According to DFT-PBEsol, SiSn (P63mc, hexagonal) has a lowest zone-center optical phonon frequency (negative if imaginary) of 43.69 cm^-1.